First-principles data

r2SCAN gives Na3Sb(BO3)(PO4) in #11 a P 3p electron count per atom (filled states) of 1.1, an occupied P 3p band center relative to the valence band maximum of -5.74 eV, an O 2p electron count per atom (filled states) of 5.1 and an occupied O 2p band center relative to the valence band maximum of -3.32 eV.

r2SCAN predicts that YAg3Al2 in #63 has an Y 4d electron count per atom (filled states) of 2.0, a normalized first moment of the occupied Y 4d projected density of states about E_F of -2.04 eV, an Ag 4d electron count per atom (filled states) of 9.7, a normalized first moment of the occupied Ag 4d projected density of states about E_F of -5.53 eV, an Al 3p electron count per atom (filled states) of 2.7 and a normalized first moment of the occupied Al 3p projected density of states about E_F of -3.21 eV.

r2SCAN predicts that CaPd6In5 in #65 has a Pd 4d electron count per atom (filled states) of 9.4, a normalized first moment of the occupied Pd 4d projected density of states about E_F of -3.20 eV, an In 5s electron count per atom (filled states) of 1.1, a normalized first moment of the occupied In 5s projected density of states about E_F of -6.46 eV, an In 5p electron count per atom (filled states) of 2.1 and a normalized first moment of the occupied In 5p projected density of states about E_F of -3.47 eV.

r2SCAN gives CuScOTe in P4/nmm a Te 5s electron count per atom (filled states) of 1.8, an occupied Te 5s band center relative to the valence band maximum of -12.10 eV, a Te 5p electron count per atom (filled states) of 4.8 and an occupied Te 5p band center relative to the valence band maximum of -3.58 eV.

r2SCAN+rVV10 predicts that C15H26O3S in #1 has a S 3p electron count per atom (filled states) of 2.9 and an occupied S 3p band center relative to the valence band maximum of -4.24 eV.

r2SCAN gives Ni2CuSb in #139 a Sb 5p electron count per atom (filled states) of 3.8 and a normalized first moment of the occupied Sb 5p projected density of states about E_F of -5.20 eV.

r2SCAN gives Cs2KNaSn4 in Cmcm a Sn 5p electron count per atom (filled states) of 3.0 and an occupied Sn 5p band center relative to the valence band maximum of -1.40 eV.

r2SCAN gives TiZn5 in #65 a Ti 3d electron count per atom (filled states) of 3.5, a normalized first moment of the occupied Ti 3d projected density of states about E_F of -1.36 eV, a Zn 3d electron count per atom (filled states) of 10 and a normalized first moment of the occupied Zn 3d projected density of states about E_F of -7.56 eV.

r2SCAN predicts that YSc2 in #63 has an Y 4d electron count per atom (filled states) of 2.3, a normalized first moment of the occupied Y 4d projected density of states about E_F of -1.09 eV, a Sc 3d electron count per atom (filled states) of 1.7 and a normalized first moment of the occupied Sc 3d projected density of states about E_F of -0.89 eV.

r2SCAN gives MnPdPt4As in #123 an As 4s electron count per atom (filled states) of 1.6, a normalized first moment of the occupied As 4s projected density of states about E_F of -12.65 eV, an As 4p electron count per atom (filled states) of 3.4 and a normalized first moment of the occupied As 4p projected density of states about E_F of -5.72 eV.

r2SCAN predicts that SrPtGaGe2 in #119 has a Ge 4s electron count per atom (filled states) of 1.4, a normalized first moment of the occupied Ge 4s projected density of states about E_F of -9.18 eV, a Ge 4p electron count per atom (filled states) of 3.0 and a normalized first moment of the occupied Ge 4p projected density of states about E_F of -3.72 eV.

r2SCAN+rVV10 predicts that Na2MgZr2Te6 in #12 has a Zr 4d electron count per atom (filled states) of 2.7, a Te 5s electron count per atom (filled states) of 1.8, an occupied Te 5s band center relative to the valence band maximum of -10.82 eV, a Te 5p electron count per atom (filled states) of 4.8 and an occupied Te 5p band center relative to the valence band maximum of -2.37 eV.

r2SCAN+rVV10 predicts that LaSb2 (lanthanum diantimonide) in #64 has a Sb 5p electron count per atom (filled states) of 3.4 and a normalized first moment of the occupied Sb 5p projected density of states about E_F of -2.17 eV.

r2SCAN+rVV10 predicts that Ag6InCl12 in #148 has an Ag 4d electron count per atom (filled states) of 9.7, a normalized first moment of the occupied Ag 4d projected density of states about E_F of -2.85 eV, an In 5s electron count per atom (filled states) of 0.8, a normalized first moment of the occupied In 5s projected density of states about E_F of -7.50 eV, an In 5p electron count per atom (filled states) of 1.4 and a Cl 3p electron count per atom (filled states) of 5.5.

r2SCAN+rVV10 gives LiPaZrSe4 in Imma a Pa 6d electron count per atom (filled states) of 2.5, a Pa 5f electron count per atom (filled states) of 1.8, a normalized first moment of the occupied Pa 5f projected density of states about E_F of -1.26 eV, a Zr 4d electron count per atom (filled states) of 2.8, a Se 4p electron count per atom (filled states) of 4.6 and a normalized first moment of the occupied Se 4p projected density of states about E_F of -3.71 eV.

r2SCAN gives Nb6CoGa in Pm-3 a Nb 4d electron count per atom (filled states) of 4.3, a normalized first moment of the occupied Nb 4d projected density of states about E_F of -2.09 eV, a Co 3d electron count per atom (filled states) of 7.6, a normalized first moment of the occupied Co 3d projected density of states about E_F of -2.37 eV, a Ga 4s electron count per atom (filled states) of 1.0 and a normalized first moment of the occupied Ga 4s projected density of states about E_F of -7.27 eV.

r2SCAN predicts that Ca2Pd5Cu5 in #47 has a Pd 4d electron count per atom (filled states) of 9.6, a normalized first moment of the occupied Pd 4d projected density of states about E_F of -2.68 eV, a Cu 3d electron count per atom (filled states) of 9.8 and a normalized first moment of the occupied Cu 3d projected density of states about E_F of -2.54 eV.

r2SCAN+rVV10 predicts that C22H22MnN8O6S2 in #2 has a Mn 3d electron count per atom (filled states) of 5.2, an occupied Mn 3d band center relative to the valence band maximum of -2.11 eV, a C 2p electron count per atom (filled states) of 2.6, an occupied C 2p band center relative to the valence band maximum of -6.28 eV, an O 2p electron count per atom (filled states) of 4.8 and an occupied O 2p band center relative to the valence band maximum of -5.22 eV.

r2SCAN+U gives Cs3UI6 in P42/m a Cs 5p electron count per atom (filled states) of 6.0, an occupied Cs 5p band center relative to the valence band maximum of -8.82 eV, a U 6d electron count per atom (filled states) of 1.9, a U 5f electron count per atom (filled states) of 3.2, an occupied U 5f band center relative to the valence band maximum of -0.10 eV and an I 5p electron count per atom (filled states) of 5.5.

r2SCAN+rVV10 gives NH4CsI2 in #141 an I 5p electron count per atom (filled states) of 5.8 and an occupied I 5p band center relative to the valence band maximum of -0.40 eV.

r2SCAN+rVV10 predicts that RbGaThBr6 in #163 has a Rb 4p electron count per atom (filled states) of 6.0, an occupied Rb 4p band center relative to the valence band maximum of -9.81 eV, a Ga 4s electron count per atom (filled states) of 2.0, an occupied Ga 4s band center relative to the valence band maximum of -2.50 eV, a Ga 4p electron count per atom (filled states) of 0.9 and a Th 6d electron count per atom (filled states) of 2.1.

r2SCAN gives MgZr5P6 in #12 a Zr 4d electron count per atom (filled states) of 3.0, a P 3p electron count per atom (filled states) of 4.0 and a normalized first moment of the occupied P 3p projected density of states about E_F of -3.82 eV.

r2SCAN predicts that Cs2ThU3O12 in R-3m has a U 6d electron count per atom (filled states) of 1.7, an occupied U 6d band center relative to the valence band maximum of -2.99 eV, a U 5f electron count per atom (filled states) of 2.4, an occupied U 5f band center relative to the valence band maximum of -1.72 eV, an O 2p electron count per atom (filled states) of 4.6 and an occupied O 2p band center relative to the valence band maximum of -1.87 eV.

r2SCAN+rVV10 predicts that C10H18N2O2 in #2 has a N 2p electron count per atom (filled states) of 3.2 and an occupied N 2p band center relative to the valence band maximum of -3.81 eV.

r2SCAN gives PtIn6Si2O9 in Fm-3m a Pt 5d electron count per atom (filled states) of 8.9, an occupied Pt 5d band center relative to the valence band maximum of -2.45 eV, an In 5s electron count per atom (filled states) of 1.0, an occupied In 5s band center relative to the valence band maximum of -3.96 eV, an In 5p electron count per atom (filled states) of 1.1 and an occupied In 5p band center relative to the valence band maximum of -3.38 eV.

r2SCAN+U predicts that CuZnW2O8 in #1 has an O 2p electron count per atom (filled states) of 4.9 and an occupied O 2p band center relative to the valence band maximum of -2.86 eV.

r2SCAN gives YRh5 in #191 an Y 4d electron count per atom (filled states) of 1.9, a normalized first moment of the occupied Y 4d projected density of states about E_F of -2.42 eV, a Rh 4d electron count per atom (filled states) of 8.2 and a normalized first moment of the occupied Rh 4d projected density of states about E_F of -2.60 eV.

r2SCAN gives Co2Ni2Ir in #12 a Co 3d electron count per atom (filled states) of 7.7, a normalized first moment of the occupied Co 3d projected density of states about E_F of -2.95 eV, a Ni 3d electron count per atom (filled states) of 8.8, a normalized first moment of the occupied Ni 3d projected density of states about E_F of -2.37 eV, an Ir 5d electron count per atom (filled states) of 8.1 and a normalized first moment of the occupied Ir 5d projected density of states about E_F of -3.59 eV.

r2SCAN predicts that LiNdGeO4 in #60 has a Nd 5d electron count per atom (filled states) of 1.2, an occupied Nd 5d band center relative to the valence band maximum of -2.49 eV, a Ge 4s electron count per atom (filled states) of 0.6, an occupied Ge 4s band center relative to the valence band maximum of -6.41 eV, a Ge 4p electron count per atom (filled states) of 1.0 and an occupied Ge 4p band center relative to the valence band maximum of -3.64 eV.

r2SCAN gives Ti6Co5Pt in #71 a Ti 3d electron count per atom (filled states) of 2.9, a normalized first moment of the occupied Ti 3d projected density of states about E_F of -2.34 eV, a Co 3d electron count per atom (filled states) of 7.8, a normalized first moment of the occupied Co 3d projected density of states about E_F of -2.70 eV, a Pt 5d electron count per atom (filled states) of 8.8 and a normalized first moment of the occupied Pt 5d projected density of states about E_F of -4.90 eV.

r2SCAN gives Bi14WO24 in #1 an O 2p electron count per atom (filled states) of 5.0 and an occupied O 2p band center relative to the valence band maximum of -2.37 eV.

r2SCAN gives Y4AgZn3 in R-3m an Y 4d electron count per atom (filled states) of 2.4, a normalized first moment of the occupied Y 4d projected density of states about E_F of -1.78 eV, an Ag 4d electron count per atom (filled states) of 9.7, a normalized first moment of the occupied Ag 4d projected density of states about E_F of -5.29 eV, a Zn 3d electron count per atom (filled states) of 9.9 and a normalized first moment of the occupied Zn 3d projected density of states about E_F of -7.21 eV.